Relaxed structures from a DFT study of the reaction Ta-O-H* + TiCl4 → Ta-O-TiCl3* + HCl (next cycle's ligand exchange; following O-H* + TaCl5 → O-TaCl4* + HCl and then O-TaCl4* + H2O → O-TaCl3(OH)* + HCl and then O-TaCl3(OH)* + H2O → O-TaCl2(OH)2* + HCl and then O-TaCl2(OH)2* + H2O → O-TaCl(OH)3* + HCl and then O-TaCl(OH)3* + H2O → O-Ta(OH)4* + HCl; the grafted Ta is bonded to one O and one OH of the surface) on α-cristobalite SiO2(101) with 4.9 single silanols per nm²

They can include metastable forms, forms that only their symmetry keeps from distorting, and reference structures, such as a clean host or a free molecule. Many lattices were held, and may come from another functional. Learned potentials proposed many of the starting structures, and made any amorphous part.

A slab (3 Cl, 18 H, 68 O, 32 Si, 1 Ta and 1 Ti atoms), relaxed in r2SCAN+rVV10 with the first 40 atoms held:
123
Lattice="12.8567 0 0 -2.0524 12.6918 0 0 0 25" pbc="T T F"
H 7.08 2.814 6
H 3.353 5.987 6
H -0.375 9.16 6
H 8.755 12.333 6
H 1.73 0.184 6.474
H 10.859 3.357 6.474
H 7.132 6.53 6.474
H 3.405 9.703 6.474
O 5.86 1.102 7.332
O 2.133 4.275 7.332
O 11.262 7.448 7.332
O 7.535 10.621 7.332
Si 6.589 2.542 7.355
Si 2.862 5.715 7.355
Si -0.866 8.888 7.355
Si 8.264 12.061 7.355
Si 2.254 0.295 7.843
O 9.267 0.518 7.774
Si 11.383 3.467 7.843
O 5.539 3.691 7.774
Si 7.656 6.64 7.843
O 1.812 6.864 7.774
Si 3.929 9.813 7.843
O 10.941 10.037 7.774
O 0 2.816 7.898
O 9.129 5.989 7.898
O 5.402 9.162 7.898
O 1.675 12.335 7.898
Si 5.232 0.017 8.345
O 2.383 1.84 8.29
Si 1.505 3.19 8.345
O 11.512 5.013 8.29
Si 10.634 6.363 8.345
O 7.785 8.186 8.29
Si 6.907 9.536 8.345
O 4.058 11.358 8.29
O 7.806 2.577 8.414
O 4.078 5.75 8.414
O 0.351 8.923 8.414
O 9.481 12.096 8.414
Si 5.379 4.892 8.85
Si 1.652 8.062 8.85
Si 9.108 1.722 8.854
O 10.409 2.677 8.864
O 6.679 5.851 8.864
O 2.952 9.023 8.867
Si 10.781 11.237 8.856
O -0.774 12.194 8.865
O 5.228 0.668 9.821
O 1.522 3.831 9.824
O 10.66 7.016 9.818
O 6.896 10.182 9.827
O 5.189 4.305 10.34
O 1.472 7.445 10.332
O 8.936 1.161 10.362
O 10.597 10.656 10.355
O 9.171 5.366 11.21
O 1.677 11.745 11.244
Si 4.534 0.46 11.26
O 0.061 2.18 11.25
Si 0.844 3.6 11.266
Si 9.968 6.776 11.25
O 5.43 8.558 11.283
Si 6.234 9.964 11.279
O 3.551 1.687 11.604
O -0.177 4.815 11.581
O 8.953 7.993 11.567
O 5.218 11.176 11.623
Si 9.409 1.402 11.896
Si 5.664 4.537 11.871
Si 1.923 7.691 11.868
Si 11.058 10.87 11.896
O 7.133 3.925 12.123
O 10.865 0.779 12.184
O 5.798 6.115 12.202
O 3.39 7.086 12.17
O 2.051 9.273 12.155
O -0.329 10.257 12.165
O 9.522 2.968 12.265
Si 1.226 10.643 12.347
O -1.683 12.437 12.257
O 5.708 0.454 12.376
Si 12.423 1.138 12.4
O 1.99 3.636 12.405
Si 8.67 4.336 12.368
O 11.118 6.79 12.388
Si 4.939 7.463 12.375
O 7.408 9.983 12.389
Si -0.411 5.931 12.736
Si 8.72 9.097 12.732
Si 5.003 12.344 12.718
O 8.329 0.627 12.827
Si 3.327 2.799 12.776
O 4.595 3.802 12.826
O 0.854 6.94 12.819
O 9.997 10.085 12.839
O 8.892 5.065 13.809
O 1.606 11.243 13.804
O -0.168 1.808 13.858
O 5.182 8.073 13.878
O 8.34 8.345 14.128
H 0.744 1.763 14.186
O 2.992 2.115 14.199
H 9.774 4.969 14.197
O -0.754 5.213 14.155
H 6.11 8.151 14.156
O 4.728 11.66 14.202
H 8.69 7.454 14.263
H -0.322 4.375 14.355
H 3.672 1.589 14.668
H 4.045 9.001 14.812
H 5.429 11.858 14.861
O 3.326 9.497 15.26
Ta 2.612 11.21 15.43
O 4.811 0.494 15.497
Cl 6.498 3 15.58
Cl 8.399 0.429 16.417
Ti 6.168 1.032 16.566
O 1.176 10.905 16.589
O 3.931 11.661 16.937
H 4.65 11.118 17.273
H 1.068 11.199 17.497
Cl 5.442 1.609 18.562

A slab (3 Cl, 18 H, 68 O, 32 Si, 1 Ta and 1 Ti atoms), relaxed in r2SCAN+rVV10 with the first 40 atoms held:
123
Lattice="12.8567 0 0 -2.0524 12.6918 0 0 0 25" pbc="T T F"
H 7.08 2.814 6
H 3.353 5.987 6
H -0.375 9.16 6
H 8.755 12.333 6
H 1.73 0.184 6.474
H 10.859 3.357 6.474
H 7.132 6.53 6.474
H 3.405 9.703 6.474
O 5.86 1.102 7.332
O 2.133 4.275 7.332
O 11.262 7.448 7.332
O 7.535 10.621 7.332
Si 6.589 2.542 7.355
Si 2.862 5.715 7.355
Si -0.866 8.888 7.355
Si 8.264 12.061 7.355
Si 2.254 0.295 7.843
O 9.267 0.518 7.774
Si 11.383 3.467 7.843
O 5.539 3.691 7.774
Si 7.656 6.64 7.843
O 1.812 6.864 7.774
Si 3.929 9.813 7.843
O 10.941 10.037 7.774
O 0 2.816 7.898
O 9.129 5.989 7.898
O 5.402 9.162 7.898
O 1.675 12.335 7.898
Si 5.232 0.017 8.345
O 2.383 1.84 8.29
Si 1.505 3.19 8.345
O 11.512 5.013 8.29
Si 10.634 6.363 8.345
O 7.785 8.186 8.29
Si 6.907 9.536 8.345
O 4.058 11.358 8.29
O 7.806 2.577 8.414
O 4.078 5.75 8.414
O 0.351 8.923 8.414
O 9.481 12.096 8.414
Si 1.653 8.064 8.847
Si 9.107 1.72 8.854
O 10.407 2.677 8.864
Si 5.378 4.89 8.85
O 6.677 5.853 8.865
O 2.955 9.023 8.866
Si 10.783 11.236 8.856
O -0.775 12.196 8.864
O 5.229 0.696 9.807
O 1.505 3.85 9.816
O 10.656 7.021 9.817
O 6.89 10.178 9.828
O 5.197 4.284 10.337
O 1.482 7.45 10.33
O 8.94 1.142 10.358
O 10.614 10.647 10.353
Si 4.537 0.506 11.249
O 9.154 5.416 11.243
O 1.696 11.786 11.244
O 0.053 2.245 11.29
Si 0.844 3.659 11.273
Si 9.966 6.817 11.257
Si 6.259 10.01 11.297
O 5.474 8.598 11.384
O 3.539 1.721 11.589
O -0.158 4.888 11.593
O 8.968 8.052 11.564
O 5.243 11.228 11.618
Si 9.429 1.407 11.884
Si 5.674 4.518 11.867
Si 1.943 7.739 11.855
Si -1.76 10.896 11.885
O 7.147 3.921 12.138
O 2.09 9.321 12.107
O 10.88 0.783 12.183
O 9.547 2.982 12.206
O 5.801 6.103 12.164
O 3.408 7.121 12.154
O -0.292 10.29 12.168
O -1.652 12.473 12.194
O 5.73 0.532 12.346
Si 12.438 1.157 12.406
O 2.017 3.713 12.381
Si 8.687 4.339 12.368
O 11.114 6.834 12.396
Si 4.956 7.447 12.392
O 7.453 10.071 12.384
Si 1.265 10.683 12.354
Si -0.393 6.009 12.744
Si 8.749 9.162 12.728
Si 5.004 12.399 12.706
O 8.347 0.661 12.847
Si 3.315 2.825 12.77
O 4.626 3.778 12.842
O 0.863 7.026 12.82
O 10.041 10.125 12.847
O 8.916 4.991 13.842
O 1.66 11.27 13.805
O -0.158 1.756 13.889
O 5.238 7.949 13.948
O 8.323 8.427 14.119
H 0.767 1.777 14.185
O 2.919 2.14 14.173
H 9.821 4.947 14.185
O -0.735 5.327 14.18
H 6.174 8.119 14.174
O 4.638 11.723 14.171
H 8.773 7.614 14.374
H -0.108 4.702 14.557
H 3.539 1.547 14.663
H 5.319 11.634 14.851
O 3.193 9.383 15.072
Cl 3.278 5.981 15.186
Ta 2.651 11.272 15.469
O 4.537 0.524 15.562
Ti 3.946 8.017 15.822
H 5.044 1.025 16.209
O 1.289 10.75 16.629
Cl 5.94 8.577 16.734
O 4.114 11.372 16.721
H 1.393 9.989 17.224
H 4.631 10.69 17.165
Cl 2.792 8.092 17.765

A slab (3 Cl, 18 H, 68 O, 32 Si, 1 Ta and 1 Ti atoms), relaxed in r2SCAN+rVV10 with the first 40 atoms held:
123
Lattice="12.8567 0 0 -2.0524 12.6918 0 0 0 25" pbc="T T F"
H 7.08 2.814 6
H 3.353 5.987 6
H -0.375 9.16 6
H 8.755 12.333 6
H 1.73 0.184 6.474
H 10.859 3.357 6.474
H 7.132 6.53 6.474
H 3.405 9.703 6.474
O 5.86 1.102 7.332
O 2.133 4.275 7.332
O 11.262 7.448 7.332
O 7.535 10.621 7.332
Si 6.589 2.542 7.355
Si 2.862 5.715 7.355
Si -0.866 8.888 7.355
Si 8.264 12.061 7.355
Si 2.254 0.295 7.843
O 9.267 0.518 7.774
Si 11.383 3.467 7.843
O 5.539 3.691 7.774
Si 7.656 6.64 7.843
O 1.812 6.864 7.774
Si 3.929 9.813 7.843
O 10.941 10.037 7.774
O 0 2.816 7.898
O 9.129 5.989 7.898
O 5.402 9.162 7.898
O 1.675 12.335 7.898
Si 5.232 0.017 8.345
O 2.383 1.84 8.29
Si 1.505 3.19 8.345
O 11.512 5.013 8.29
Si 10.634 6.363 8.345
O 7.785 8.186 8.29
Si 6.907 9.536 8.345
O 4.058 11.358 8.29
O 7.806 2.577 8.414
O 4.078 5.75 8.414
O 0.351 8.923 8.414
O 9.481 12.096 8.414
Si 5.378 4.892 8.849
Si 1.651 8.062 8.849
Si 9.109 1.722 8.855
O 10.409 2.677 8.864
O 6.679 5.851 8.864
O 2.951 9.023 8.867
Si 10.781 11.237 8.854
O -0.774 12.193 8.866
O 5.23 0.665 9.823
O 1.522 3.829 9.825
O 10.665 7.017 9.817
O 6.897 10.181 9.827
O 5.183 4.306 10.339
O 1.469 7.446 10.331
O 8.942 1.166 10.366
O 10.588 10.654 10.351
O 9.178 5.361 11.201
Si 9.972 6.772 11.247
O 1.676 11.746 11.249
Si 4.54 0.459 11.264
O 0.07 2.175 11.255
Si 0.85 3.598 11.27
O 5.427 8.562 11.281
Si 6.235 9.966 11.28
O 3.559 1.688 11.606
O -0.172 4.811 11.587
O 8.954 7.987 11.563
O 5.227 11.181 11.628
Si 9.412 1.403 11.902
Si 5.663 4.541 11.868
Si 1.923 7.692 11.866
Si 11.052 10.863 11.891
O 7.134 3.929 12.108
O 10.87 0.784 12.192
O 5.799 6.119 12.197
O 3.389 7.084 12.163
O 2.051 9.274 12.154
O -0.334 10.246 12.153
O 9.522 2.97 12.274
Si 1.219 10.64 12.341
O -1.683 12.428 12.259
O 5.71 0.448 12.382
Si 12.43 1.135 12.404
O 1.996 3.634 12.408
Si 8.67 4.338 12.362
O 11.121 6.787 12.387
Si 4.937 7.465 12.372
O 7.41 9.973 12.391
Si -0.408 5.93 12.738
Si 8.721 9.086 12.731
Si 5.008 12.343 12.732
O 8.335 0.626 12.832
Si 3.335 2.798 12.78
O 4.598 3.807 12.828
O 0.854 6.943 12.82
O 9.998 10.077 12.84
O 8.883 5.083 13.797
O 1.564 11.234 13.809
O -0.151 1.795 13.865
O 5.17 8.074 13.877
O 8.356 8.327 14.127
H 0.768 1.777 14.174
O 2.997 2.11 14.2
H 9.751 4.964 14.208
O -0.749 5.221 14.161
H 8.671 7.418 14.232
H 6.095 8.151 14.163
O 4.725 11.661 14.209
H -0.304 4.393 14.375
H 3.667 1.571 14.671
H 4.004 8.998 14.798
H 5.449 11.783 14.861
O 3.268 9.473 15.238
Cl 6.657 2.775 15.367
O 4.753 0.44 15.523
Ta 2.527 11.169 15.462
H 0.164 10.633 16.447
Cl 8.405 0.231 16.511
Ti 6.187 0.932 16.529
O 1.088 10.84 16.601
O 3.859 11.595 16.953
H 4.578 11.042 17.272
Cl 5.535 1.704 18.471

A slab (3 Cl, 18 H, 68 O, 32 Si, 1 Ta and 1 Ti atoms), relaxed in r2SCAN+rVV10 with the first 40 atoms held:
123
Lattice="12.8567 0 0 -2.0524 12.6918 0 0 0 25" pbc="T T F"
H 7.08 2.814 6
H 3.353 5.987 6
H -0.375 9.16 6
H 8.755 12.333 6
H 1.73 0.184 6.474
H 10.859 3.357 6.474
H 7.132 6.53 6.474
H 3.405 9.703 6.474
O 5.86 1.102 7.332
O 2.133 4.275 7.332
O 11.262 7.448 7.332
O 7.535 10.621 7.332
Si 6.589 2.542 7.355
Si 2.862 5.715 7.355
Si -0.866 8.888 7.355
Si 8.264 12.061 7.355
Si 2.254 0.294 7.843
O 9.266 0.518 7.774
Si 11.383 3.467 7.843
O 5.539 3.691 7.774
Si 7.656 6.64 7.843
O 1.812 6.864 7.774
Si 3.929 9.813 7.843
O 10.942 10.037 7.774
O 0 2.816 7.898
O 9.129 5.989 7.898
O 5.402 9.162 7.898
O 1.675 12.335 7.898
Si 5.232 0.017 8.345
O 2.383 1.84 8.29
Si 1.505 3.19 8.345
O 11.512 5.013 8.29
Si 10.634 6.363 8.345
O 7.785 8.186 8.29
Si 6.907 9.536 8.345
O 4.058 11.358 8.29
O 7.806 2.577 8.414
O 4.078 5.75 8.414
O 0.351 8.923 8.414
O 9.48 12.096 8.414
Si 5.374 4.892 8.845
Si 1.654 8.063 8.847
Si 9.107 1.722 8.854
O 10.409 2.676 8.866
O 6.68 5.845 8.867
O 2.953 9.025 8.867
Si 10.783 11.238 8.858
O -0.773 12.194 8.865
O 5.246 0.676 9.817
O 1.522 3.839 9.822
O 10.664 6.975 9.839
O 6.911 10.182 9.827
O 5.128 4.303 10.324
O 1.489 7.441 10.327
O 8.926 1.16 10.36
O 10.612 10.663 10.361
O 0.085 2.181 11.248
O 1.708 11.739 11.227
Si 4.564 0.453 11.258
Si 0.866 3.602 11.275
O 9.206 5.362 11.324
Si 10.027 6.757 11.304
O 5.509 8.51 11.282
Si 6.274 9.937 11.284
O 3.576 1.667 11.618
O -0.149 4.812 11.62
O 9.023 7.988 11.609
O 5.229 11.121 11.642
Si 5.666 4.49 11.836
Si 9.42 1.375 11.89
Si 1.972 7.695 11.851
Si 11.095 10.881 11.897
O 7.126 3.821 11.965
O 10.885 0.755 12.131
O 3.439 7.076 12.135
O 2.109 9.278 12.127
O 5.839 6.059 12.201
O -0.29 10.261 12.156
O 9.512 2.93 12.308
Si 1.269 10.637 12.329
O -1.645 12.448 12.262
O 5.742 0.432 12.368
Si 12.433 1.136 12.386
O 2.026 3.623 12.397
Si 8.621 4.279 12.373
O 11.184 6.77 12.431
Si 4.992 7.417 12.363
O 7.453 9.976 12.389
Si 5.026 12.31 12.717
O 8.367 0.569 12.825
Si 3.349 2.78 12.787
O 4.627 3.772 12.834
Si -0.326 5.931 12.789
O 0.909 6.979 12.824
Si 8.772 9.108 12.751
O 10.042 10.104 12.854
O 8.696 4.988 13.836
O 1.658 11.227 13.789
O -0.23 1.812 13.852
O 5.22 8.023 13.874
H 0.671 1.83 14.206
O 3.01 2.103 14.211
H 6.146 8.107 14.154
O 8.387 8.383 14.162
O 4.743 11.654 14.212
H -0.665 4.326 14.311
O -0.43 5.258 14.251
H 8.815 7.539 14.353
H 8.34 4.472 14.572
H 3.677 1.569 14.684
H 4.073 8.94 14.8
H 5.483 11.777 14.842
O 3.363 9.462 15.236
Cl 6.631 2.833 15.39
Ta 2.621 11.154 15.438
O 4.803 0.428 15.563
Cl 8.483 0.321 16.443
Ti 6.247 0.922 16.543
O 1.194 10.818 16.591
O 3.997 11.596 16.924
H 0.905 9.997 16.997
H 4.748 11.063 17.204
Cl 5.641 1.662 18.511

A slab (3 Cl, 18 H, 68 O, 32 Si, 1 Ta and 1 Ti atoms), relaxed in r2SCAN+rVV10 with the first 40 atoms held:
123
Lattice="12.8567 0 0 -2.0524 12.6918 0 0 0 25" pbc="T T F"
H 7.08 2.814 6
H 3.353 5.987 6
H -0.375 9.16 6
H 8.755 12.333 6
H 1.73 0.184 6.474
H 10.859 3.357 6.474
H 7.132 6.53 6.474
H 3.405 9.703 6.474
O 5.86 1.102 7.332
O 2.133 4.275 7.332
O 11.262 7.448 7.332
O 7.535 10.621 7.332
Si 6.589 2.542 7.355
Si 2.862 5.715 7.355
Si -0.866 8.888 7.355
Si 8.264 12.061 7.355
Si 2.254 0.294 7.843
O 9.266 0.518 7.774
Si 11.383 3.467 7.843
O 5.539 3.691 7.774
Si 7.656 6.64 7.843
O 1.812 6.864 7.774
Si 3.929 9.813 7.843
O 10.942 10.037 7.774
O 0 2.816 7.898
O 9.129 5.989 7.898
O 5.402 9.162 7.898
O 1.675 12.335 7.898
Si 5.232 0.017 8.345
O 2.383 1.84 8.29
Si 1.505 3.19 8.345
O 11.512 5.013 8.29
Si 10.634 6.363 8.345
O 7.785 8.186 8.29
Si 6.907 9.536 8.345
O 4.058 11.358 8.29
O 7.806 2.577 8.414
O 4.078 5.75 8.414
O 0.351 8.923 8.414
O 9.48 12.096 8.414
Si 5.373 4.892 8.845
Si 1.653 8.062 8.848
Si 9.107 1.722 8.854
O 10.409 2.677 8.866
O 6.68 5.845 8.867
O 2.952 9.025 8.866
Si 10.782 11.238 8.857
O -0.773 12.195 8.865
O 5.246 0.673 9.818
O 1.524 3.837 9.822
O 10.662 6.975 9.839
O 6.911 10.181 9.827
O 5.128 4.305 10.324
O 1.487 7.445 10.329
O 8.929 1.16 10.36
O 10.612 10.666 10.362
O 0.082 2.174 11.237
O 1.71 11.729 11.225
Si 4.561 0.445 11.257
Si 0.863 3.597 11.272
O 9.204 5.359 11.322
Si 10.025 6.754 11.304
O 5.51 8.503 11.277
Si 6.272 9.931 11.283
O 3.571 1.658 11.617
O -0.154 4.804 11.616
O 9.022 7.987 11.611
O 5.226 11.114 11.641
Si 5.663 4.489 11.837
Si 9.418 1.372 11.892
Si 1.968 7.69 11.855
Si 11.093 10.88 11.899
O 7.123 3.819 11.967
O 10.883 0.755 12.139
O 3.438 7.072 12.133
O 2.104 9.272 12.141
O 5.836 6.055 12.208
O -0.293 10.261 12.159
O 9.506 2.927 12.312
Si 1.266 10.633 12.334
O -1.647 12.448 12.266
O 5.738 0.426 12.37
Si 12.432 1.137 12.383
O 2.018 3.609 12.399
Si 8.619 4.279 12.374
O 11.182 6.764 12.43
Si 4.99 7.416 12.363
O 7.449 9.972 12.389
Si 5.022 12.303 12.715
O 8.364 0.562 12.824
Si 3.346 2.773 12.784
O 4.623 3.765 12.831
Si -0.33 5.921 12.788
O 0.908 6.964 12.822
Si 8.77 9.106 12.752
O 10.038 10.105 12.853
O -0.223 1.825 13.843
O 8.698 4.99 13.834
O 1.654 11.236 13.789
O 5.216 8.03 13.87
H 0.684 1.873 14.179
O 3.015 2.093 14.21
O -0.44 5.239 14.245
H 6.142 8.107 14.154
O 8.386 8.385 14.164
O 4.734 11.647 14.211
H -0.679 4.307 14.294
H 8.833 7.556 14.372
H 8.346 4.476 14.573
H 3.693 1.564 14.674
H 4.053 8.941 14.803
H 5.481 11.745 14.836
O 3.338 9.45 15.245
Cl 6.653 2.822 15.371
Ta 2.622 11.155 15.435
O 4.812 0.43 15.56
Cl 8.498 0.304 16.44
Ti 6.268 0.917 16.53
O 1.207 10.794 16.597
O 3.998 11.6 16.919
H 0.68 11.394 17.131
H 4.727 11.05 17.222
Cl 5.664 1.667 18.497
